Relaxed structures from a DFT study of C on Al's site next to Hf on Al's site in Al2O3 (R-3c)

They can include metastable forms and reference structures, such as a clean host or a free molecule. Learned potentials proposed many of the starting structures, and made any amorphous part.

A periodic cell (Al74CHfO114, charge +2), relaxed in HSE06:
190
Lattice="4.7529 10.9763 -4.3267 7.1293 -9.6043 -4.3267 -11.8822 -1.372 -4.3267" pbc="T T T"
O -0.725 -1.479 -11.926
O 1.654 0.11 -11.888
O -0.93 1.364 -11.889
Al -0.006 -0.008 -11.058
Al -0.011 -2.746 -10.583
Al -2.391 1.37 -10.565
Al 2.376 1.372 -10.543
O -3.819 -4.144 -9.76
O 0.712 -1.271 -9.76
O 5.497 1.253 -9.76
O 0.919 4.135 -9.76
O -1.625 -5.344 -9.72
O 0.919 -4.109 -9.736
O 3.103 -2.866 -9.742
O -1.662 -2.848 -9.743
O -4.056 -1.273 -9.734
O 5.497 -1.271 -9.743
O -1.473 -0.009 -9.744
O 3.302 -0.005 -9.73
O -4.047 1.253 -9.727
O 0.72 1.259 -9.73
O -1.659 2.862 -9.742
O 3.106 2.863 -9.73
O -3.826 4.122 -9.729
O -1.642 5.375 -9.736
Al -4.742 -5.506 -8.905
Al 0.015 -5.463 -8.867
Al -2.404 -1.372 -8.906
Al 2.364 -1.393 -8.917
Al 7.142 -1.395 -8.906
Al 4.777 2.745 -8.917
Al -4.746 2.756 -8.889
Al -0.013 2.765 -8.917
Al -2.363 6.834 -8.867
Al -4.762 -8.247 -8.375
Al -2.378 -4.105 -8.414
Al 2.381 -4.129 -8.413
Al -4.791 0.011 -8.418
Al -0.046 -0.007 -8.438
Al 4.782 -0.035 -8.438
Al 9.496 -0.006 -8.413
Al -2.391 4.118 -8.413
Al 2.392 4.16 -8.438
Al -4.736 8.232 -8.375
O -0.923 -9.598 -7.561
O -3.109 -8.347 -7.561
O -5.475 -6.749 -7.584
O -0.731 -6.736 -7.562
O -3.296 -5.492 -7.599
O 1.454 -5.487 -7.565
O -5.476 -4.228 -7.578
O -0.734 -4.217 -7.564
O 4.04 -4.249 -7.576
O 1.643 -2.673 -7.56
O 6.426 -2.663 -7.583
O -3.13 -2.631 -7.585
O -0.948 -1.369 -7.573
O 3.843 -1.418 -7.609
O 8.596 -1.394 -7.585
O -5.772 -1.332 -7.565
O 1.596 -0.22 -7.624
O -3.144 -0.118 -7.583
O 6.412 -0.136 -7.573
O -5.534 1.486 -7.573
O -0.775 1.497 -7.609
O 4.145 1.493 -7.624
O 8.771 1.474 -7.564
O -3.324 2.742 -7.576
O 1.387 2.844 -7.624
O 6.246 2.76 -7.56
O -5.483 4.013 -7.56
O -0.761 4.03 -7.56
O 4.059 4.039 -7.609
O 8.778 4.004 -7.565
O -7.86 5.605 -7.578
O -3.104 5.601 -7.565
O 1.664 5.622 -7.573
O -5.677 6.867 -7.584
O -0.91 6.86 -7.564
O -3.093 8.118 -7.562
Al 4.78 -2.771 -6.75
Al -2.415 1.362 -6.75
Al 4.762 5.526 -6.75
Al -7.121 -6.862 -6.726
Al -2.382 -6.851 -6.732
Al 2.369 -6.866 -6.726
Al -4.759 -2.75 -6.737
Al -0.02 -2.736 -6.735
Al 9.514 -2.745 -6.737
Al 7.131 1.352 -6.735
Al -7.127 1.458 -6.67
Al -4.756 5.497 -6.726
Al 0.016 5.501 -6.735
Al -2.367 9.604 -6.732
Hf 2.376 1.372 -6.587
Al 2.383 -9.611 -6.256
Al -4.751 -5.478 -6.256
Al 2.39 -1.488 -6.266
Al -2.406 -1.374 -6.268
Al 7.145 -1.396 -6.268
Al -0.109 2.79 -6.266
Al 4.846 2.815 -6.266
Al 2.389 6.887 -6.268
Al 0.004 -5.474 -6.238
Al 4.739 -5.498 -6.244
Al -7.092 -1.445 -6.171
Al -9.462 2.814 -6.171
Al -4.756 2.761 -6.244
Al -2.368 6.85 -6.238
Al 7.144 6.854 -6.244
O 3.179 -0.083 -5.45
O 0.714 1.404 -5.45
O 3.234 2.796 -5.45
O 3.099 -8.125 -5.409
O 0.93 -6.855 -5.415
O 5.665 -6.872 -5.392
O -1.649 -5.579 -5.417
O 3.105 -5.607 -5.402
O 7.878 -5.644 -5.447
O -8.764 -4.005 -5.392
O -4.013 -3.997 -5.416
O 0.731 -3.982 -5.4
O 5.5 -4.036 -5.415
O -6.193 -2.781 -5.393
O 3.326 -2.8 -5.409
O -1.452 -2.711 -5.408
O -8.747 -1.48 -5.379
O -4.057 -1.481 -5.433
O 5.512 -1.539 -5.418
O 0.743 -1.442 -5.381
O -6.451 0.116 -5.447
O -1.713 0.113 -5.418
O -8.604 1.398 -5.379
O -3.87 1.371 -5.415
O 5.63 1.366 -5.381
O -6.409 2.646 -5.392
O -1.712 2.635 -5.409
O -4.033 4.231 -5.402
O 0.755 4.194 -5.381
O 5.514 4.282 -5.41
O -1.439 5.474 -5.4
O 3.33 5.544 -5.418
O 0.754 6.729 -5.408
O 5.498 6.782 -5.415
O 3.121 8.37 -5.433
O 0.92 9.59 -5.416
Al -2.363 -4.092 -4.579
Al 2.382 -4.127 -4.562
Al 4.755 -0.095 -4.635
Al -4.775 -0.001 -4.579
Al -0.085 0.046 -4.635
Al -2.39 4.117 -4.562
Al 2.457 4.166 -4.635
Al 4.762 8.252 -4.579
Al 4.723 -8.231 -4.54
Al -9.506 0 -4.501
Al 2.385 -6.849 -4.086
Al 4.765 -2.781 -4.092
Al -4.743 -2.749 -4.087
Al 0.027 -2.716 -4.091
Al -2.415 1.379 -4.092
Al 0.01 5.45 -4.091
Al 4.778 5.518 -4.092
Al -7.138 1.387 -4.048
O -0.908 -4.079 -3.256
O -3.091 -2.834 -3.259
O -5.486 -1.26 -3.272
O -3.301 -0.004 -3.251
O -5.485 1.256 -3.257
O 1.659 -5.352 -3.25
O 3.84 -4.118 -3.234
O 1.677 -2.811 -3.246
O 4.047 -1.25 -3.223
O -0.645 -1.195 -3.238
O 1.724 0.26 -3.189
O -0.731 1.237 -3.223
C 2.376 1.372 -3.202
O 3.665 1.364 -3.189
O 1.739 2.493 -3.189
O -3.111 2.85 -3.234
O -0.897 4.07 -3.246
O 3.812 4.131 -3.223
O 1.663 5.273 -3.238
Al -2.38 -1.363 -2.41
Al 2.449 -1.417 -2.343
Al -0.076 2.704 -2.343
Al -0.083 0.004 -1.844
O 0.948 -1.331 -1.12
O -1.689 -0.107 -1.067
O 0.714 1.455 -1.053

A periodic cell (Al74CHfO114, charge +2), relaxed in DD-r2SCAN (32.2% exact exchange):
190
Lattice="4.7188 10.8976 -4.2966 7.0782 -9.5354 -4.2966 -11.797 -1.3622 -4.2966" pbc="T T T"
O -0.72 -1.469 -11.839
O 1.641 0.108 -11.803
O -0.922 1.353 -11.804
Al -0.006 -0.009 -10.978
Al -0.011 -2.728 -10.507
Al -2.374 1.36 -10.49
Al 2.359 1.362 -10.469
O -3.792 -4.115 -9.689
O 0.911 -4.081 -9.666
O -1.649 -2.828 -9.673
O 3.082 -2.846 -9.671
O -4.026 -1.265 -9.663
O 0.707 -1.263 -9.69
O 5.458 -1.263 -9.673
O -1.463 -0.01 -9.673
O 3.277 -0.006 -9.659
O -4.017 1.244 -9.656
O 5.458 1.244 -9.69
O 0.716 1.251 -9.659
O -1.646 2.84 -9.671
O 3.084 2.841 -9.659
O -3.8 4.091 -9.658
O 0.912 4.105 -9.69
O -1.63 5.337 -9.666
O -1.613 -5.307 -9.65
Al 2.347 -1.385 -8.851
Al -0.013 2.745 -8.851
Al 4.744 2.725 -8.851
Al -4.708 -5.467 -8.84
Al 0.015 -5.425 -8.802
Al -2.386 -1.363 -8.84
Al 7.091 -1.386 -8.84
Al -4.712 2.735 -8.824
Al -2.346 6.785 -8.802
Al -2.36 -4.076 -8.353
Al 2.364 -4.1 -8.353
Al -4.756 0.009 -8.357
Al -0.047 -0.009 -8.378
Al 4.749 -0.036 -8.378
Al 9.428 -0.006 -8.353
Al -2.374 4.088 -8.353
Al 2.375 4.131 -8.378
Al -4.728 -8.187 -8.316
Al -4.703 8.172 -8.316
O 3.816 -1.408 -7.552
O 1.582 -0.222 -7.568
O -0.768 1.485 -7.552
O 4.119 1.48 -7.568
O 1.376 2.827 -7.568
O 4.029 4.008 -7.552
O -0.915 -9.53 -7.506
O -3.087 -8.287 -7.506
O -5.436 -6.702 -7.528
O -0.727 -6.69 -7.508
O -3.271 -5.454 -7.543
O 1.444 -5.449 -7.51
O -5.437 -4.197 -7.523
O -0.729 -4.187 -7.509
O 4.011 -4.218 -7.521
O 1.631 -2.657 -7.505
O -3.107 -2.613 -7.529
O 6.38 -2.644 -7.527
O -0.941 -1.361 -7.517
O 8.535 -1.385 -7.529
O -5.729 -1.323 -7.508
O -3.121 -0.117 -7.527
O 6.367 -0.135 -7.517
O -5.494 1.474 -7.518
O 8.709 1.462 -7.509
O -3.299 2.721 -7.521
O 6.203 2.74 -7.505
O -5.445 3.984 -7.505
O -0.757 4.002 -7.505
O 8.715 3.975 -7.51
O -7.804 5.563 -7.523
O -3.082 5.56 -7.51
O 1.651 5.581 -7.517
O -5.635 6.816 -7.528
O -0.903 6.811 -7.509
O -3.071 8.06 -7.508
Al -7.07 -6.813 -6.675
Al -2.364 -6.803 -6.681
Al 2.353 -6.818 -6.675
Al 4.745 -2.752 -6.699
Al -4.725 -2.73 -6.686
Al -0.02 -2.717 -6.685
Al 9.445 -2.727 -6.686
Al 7.081 1.341 -6.685
Al -2.397 1.352 -6.699
Al -4.722 5.457 -6.675
Al 0.016 5.461 -6.685
Al 4.728 5.485 -6.699
Al -2.35 9.535 -6.681
Al -7.075 1.445 -6.622
Hf 2.359 1.362 -6.542
Al 2.367 -9.543 -6.211
Al 4.706 -5.459 -6.198
Al -4.717 -5.438 -6.211
Al 0.005 -5.436 -6.193
Al 2.372 -1.48 -6.219
Al -2.388 -1.364 -6.222
Al 7.093 -1.386 -6.222
Al -4.722 2.74 -6.198
Al -0.109 2.771 -6.219
Al 4.814 2.794 -6.219
Al -2.351 6.8 -6.193
Al 2.372 6.836 -6.222
Al 7.093 6.805 -6.198
Al -7.041 -1.435 -6.126
Al -9.394 2.793 -6.126
O 3.077 -8.068 -5.369
O 0.923 -6.806 -5.375
O 5.625 -6.824 -5.352
O 3.084 -5.567 -5.362
O 7.822 -5.603 -5.406
O -1.636 -5.54 -5.376
O -8.701 -3.977 -5.352
O -3.984 -3.97 -5.376
O 0.726 -3.955 -5.359
O 5.461 -4.008 -5.375
O -6.149 -2.761 -5.353
O 3.302 -2.781 -5.369
O -1.442 -2.693 -5.367
O -4.027 -1.47 -5.392
O 5.472 -1.527 -5.376
O 3.154 -0.085 -5.405
O -6.404 0.113 -5.406
O -1.699 0.111 -5.376
O -3.842 1.36 -5.375
O 0.708 1.397 -5.405
O -6.363 2.626 -5.352
O -1.7 2.617 -5.369
O 3.215 2.774 -5.405
O -4.004 4.199 -5.362
O 5.475 4.25 -5.369
O -1.429 5.435 -5.359
O 3.304 5.502 -5.376
O 0.748 6.681 -5.367
O 5.458 6.733 -5.375
O 3.099 8.308 -5.392
O 0.913 9.521 -5.376
O -8.686 -1.468 -5.341
O 0.738 -1.434 -5.341
O -8.543 1.385 -5.341
O 5.591 1.356 -5.341
O 0.749 4.164 -5.341
Al 4.72 -0.092 -4.597
Al -0.081 0.044 -4.597
Al 2.438 4.133 -4.597
Al 4.69 -8.173 -4.506
Al -2.347 -4.064 -4.543
Al 2.365 -4.099 -4.527
Al -9.438 0 -4.466
Al -4.74 -0.001 -4.543
Al -2.373 4.087 -4.527
Al 4.728 8.191 -4.543
Al 2.368 -6.8 -4.056
Al 4.731 -2.76 -4.062
Al -4.709 -2.73 -4.056
Al 0.026 -2.698 -4.061
Al -2.396 1.369 -4.062
Al 0.01 5.412 -4.061
Al 4.743 5.477 -4.062
Al -7.086 1.376 -4.019
O 1.647 -5.315 -3.224
O -0.9 -4.051 -3.23
O 3.813 -4.089 -3.208
O -3.069 -2.814 -3.233
O 1.664 -2.791 -3.221
O -5.447 -1.252 -3.246
O -0.641 -1.189 -3.212
O 4.017 -1.242 -3.197
O -3.276 -0.005 -3.226
O 1.71 0.257 -3.168
O -5.446 1.247 -3.231
O -0.725 1.228 -3.197
C 2.359 1.362 -3.183
O 3.641 1.352 -3.168
O 1.727 2.477 -3.168
O -3.088 2.828 -3.208
O -0.89 4.04 -3.221
O 3.785 4.1 -3.197
O 1.65 5.235 -3.212
Al -2.362 -1.355 -2.39
Al 2.429 -1.407 -2.325
Al -0.074 2.685 -2.325
Al -0.082 0.004 -1.83
O 0.941 -1.322 -1.109
O -1.676 -0.106 -1.056
O 0.712 1.444 -1.045

A periodic cell (Al74CHfO114, charge +2), relaxed in r2SCAN:
190
Lattice="4.7594 10.9914 -4.332 7.1392 -9.6175 -4.332 -11.8986 -1.3739 -4.332" pbc="T T T"
O -0.727 -1.481 -11.937
O 1.656 0.109 -11.901
O -0.931 1.365 -11.901
Al -0.005 -0.009 -11.07
Al -0.01 -2.751 -10.591
Al -2.394 1.371 -10.573
Al 2.379 1.374 -10.552
O -3.825 -4.149 -9.768
O -1.663 -2.852 -9.752
O 3.108 -2.87 -9.751
O 0.714 -1.273 -9.769
O 5.505 -1.273 -9.752
O -1.476 -0.01 -9.752
O 5.504 1.255 -9.769
O -1.66 2.865 -9.751
O 0.92 4.14 -9.769
O -1.627 -5.352 -9.728
O 0.92 -4.115 -9.745
O -4.061 -1.276 -9.743
O 3.306 -0.006 -9.74
O -4.052 1.255 -9.735
O 0.721 1.261 -9.74
O 3.111 2.866 -9.74
O -3.832 4.126 -9.738
O -1.644 5.382 -9.745
Al -4.748 -5.514 -8.914
Al 0.016 -5.471 -8.876
Al -2.407 -1.374 -8.914
Al 2.368 -1.395 -8.926
Al 7.152 -1.398 -8.914
Al 4.782 2.748 -8.926
Al -4.753 2.759 -8.899
Al -0.012 2.768 -8.926
Al -2.366 6.843 -8.876
Al -4.768 -8.259 -8.381
Al -2.381 -4.111 -8.419
Al 2.385 -4.135 -8.419
Al -4.798 0.01 -8.423
Al -0.045 -0.007 -8.444
Al 4.787 -0.035 -8.444
Al 9.509 -0.006 -8.419
Al -2.394 4.123 -8.419
Al 2.396 4.163 -8.444
Al -4.743 8.243 -8.381
O -0.923 -9.612 -7.569
O -3.113 -8.359 -7.569
O -5.483 -6.76 -7.59
O -0.733 -6.747 -7.569
O -3.299 -5.501 -7.605
O 1.457 -5.496 -7.572
O 4.046 -4.255 -7.583
O -5.483 -4.234 -7.584
O -0.735 -4.223 -7.57
O 1.645 -2.677 -7.566
O 6.435 -2.667 -7.589
O -3.133 -2.635 -7.591
O -0.948 -1.371 -7.578
O 3.849 -1.42 -7.615
O 8.607 -1.396 -7.591
O -5.778 -1.335 -7.57
O 1.599 -0.218 -7.631
O -3.147 -0.118 -7.589
O 6.42 -0.135 -7.578
O -5.541 1.487 -7.579
O -0.775 1.498 -7.615
O 4.148 1.494 -7.631
O 8.783 1.475 -7.57
O -3.328 2.745 -7.583
O 1.391 2.845 -7.631
O 6.255 2.763 -7.566
O -5.491 4.018 -7.567
O -0.761 4.035 -7.566
O 4.064 4.043 -7.615
O 8.789 4.009 -7.572
O -7.871 5.612 -7.584
O -3.108 5.607 -7.572
O 1.666 5.627 -7.578
O -5.684 6.875 -7.59
O -0.91 6.869 -7.57
O -3.097 8.129 -7.569
Al 4.786 -2.775 -6.757
Al -2.417 1.364 -6.757
Al 4.769 5.532 -6.757
Al -7.131 -6.872 -6.732
Al -2.385 -6.861 -6.738
Al 2.373 -6.876 -6.732
Al -4.765 -2.755 -6.743
Al -0.02 -2.74 -6.742
Al 9.527 -2.749 -6.743
Al 7.142 1.353 -6.741
Al -7.136 1.459 -6.677
Al -4.762 5.504 -6.732
Al 0.016 5.508 -6.742
Al -2.37 9.617 -6.738
Hf 2.379 1.374 -6.589
Al 2.387 -9.625 -6.259
Al -4.757 -5.486 -6.259
Al 2.393 -1.489 -6.27
Al -2.408 -1.375 -6.271
Al 7.154 -1.398 -6.271
Al -0.107 2.793 -6.27
Al 4.851 2.817 -6.27
Al 2.392 6.894 -6.271
Al 0.004 -5.483 -6.241
Al 4.746 -5.506 -6.247
Al -7.1 -1.449 -6.174
Al -9.474 2.819 -6.174
Al -4.762 2.764 -6.247
Al -2.371 6.859 -6.241
Al 7.154 6.863 -6.247
O 7.89 -5.652 -5.451
O 3.183 -0.083 -5.452
O -6.46 0.114 -5.451
O 0.716 1.406 -5.452
O 3.239 2.798 -5.452
O 3.103 -8.138 -5.413
O 0.931 -6.865 -5.419
O 5.673 -6.883 -5.396
O -1.65 -5.588 -5.42
O 3.11 -5.615 -5.406
O -8.775 -4.011 -5.396
O -4.018 -4.004 -5.42
O 0.733 -3.989 -5.403
O 5.508 -4.042 -5.419
O -6.201 -2.786 -5.396
O 3.33 -2.803 -5.413
O -1.454 -2.716 -5.411
O -8.759 -1.482 -5.385
O -4.061 -1.483 -5.436
O 5.518 -1.54 -5.421
O 0.746 -1.444 -5.384
O -1.713 0.112 -5.421
O -8.616 1.399 -5.385
O -3.875 1.372 -5.419
O 5.637 1.368 -5.384
O -6.417 2.649 -5.396
O -1.713 2.639 -5.413
O -4.038 4.235 -5.406
O 0.756 4.197 -5.384
O 5.521 4.285 -5.413
O -1.441 5.481 -5.403
O 3.333 5.549 -5.421
O 0.755 6.738 -5.411
O 5.505 6.791 -5.419
O 3.125 8.38 -5.436
O 0.921 9.603 -5.42
Al -2.366 -4.099 -4.583
Al 2.386 -4.134 -4.567
Al 4.761 -0.094 -4.637
Al -4.781 -0.001 -4.582
Al -0.082 0.045 -4.637
Al -2.393 4.122 -4.567
Al 2.46 4.17 -4.637
Al 4.769 8.262 -4.582
Al 4.729 -8.243 -4.544
Al -9.519 0 -4.506
Al 2.387 -6.859 -4.087
Al -4.75 -2.753 -4.087
Al 4.772 -2.784 -4.093
Al 0.027 -2.72 -4.091
Al -2.418 1.38 -4.093
Al 0.01 5.458 -4.091
Al 4.784 5.525 -4.093
Al -7.148 1.388 -4.049
O 1.661 -5.361 -3.251
O -0.908 -4.086 -3.257
O -3.095 -2.839 -3.259
O -5.494 -1.263 -3.273
O -3.305 -0.005 -3.252
O -5.493 1.257 -3.258
O 3.846 -4.124 -3.235
O 1.678 -2.815 -3.247
O 4.052 -1.253 -3.224
O -0.647 -1.199 -3.238
O 1.725 0.256 -3.197
O -0.732 1.238 -3.224
C 2.379 1.374 -3.211
O 3.675 1.366 -3.197
O 1.738 2.499 -3.197
O -3.115 2.852 -3.235
O -0.898 4.075 -3.247
O 3.818 4.136 -3.224
O 1.665 5.281 -3.238
Al -2.383 -1.367 -2.411
Al 2.452 -1.42 -2.345
Al -0.076 2.707 -2.345
Al -0.085 0.003 -1.842
O 0.949 -1.333 -1.119
O -1.692 -0.107 -1.064
O 0.716 1.456 -1.053
